{"formula": "a free-standing (101) film of 6 cation layers cut from tetragonal (P42/nmc) HfO2", "case": "indexed on a 3.6 × 3.6 × 5.2 Å cell, bare, doped with 2 Y for Hf and 1 O vacancy per 45 Å² cell, dopants in the second cation layer", "xc": "r²SCAN on r²SCAN+rVV10 geometries", "remark": "not checked against measurements; the doped film is only metastable", "solution energy (taking up bixbyite Y2O3 and giving off monoclinic HfO2) [eV per Y]": -0.692, "change on doping in the vacuum-level step (face near the dopants minus far face) [eV]": -1.14}
{"formula": "a free-standing (01-12) film of 8 cation layers cut from α (corundum, R-3c) Al2O3", "case": "indexed on a 4.8 × 4.8 × 13.0 Å cell, 2×2 cell, bare, doped with 1 Y for Al per 97 Å² cell, dopants in the middle layers", "xc": "r²SCAN+rVV10", "remark": "not checked against measurements", "solution energy (taking up bixbyite Y2O3 and giving off corundum) [eV per Y]": 2.515, "magnitude of the change on doping in the vacuum-level step [eV]": 0.20}
{"formula": "a free-standing (-111) film of 6 cation layers cut from monoclinic (P21/c) ZrO2", "case": "bare, doped with 2 Y for Zr and 1 O vacancy per 44 Å² cell, dopants in the middle layers", "xc": "r²SCAN+rVV10", "remark": "not checked against measurements", "solution energy (taking up bixbyite Y2O3 and giving off monoclinic ZrO2) [eV per Y]": 0.698, "magnitude of the change on doping in the vacuum-level step [eV]": 0.40}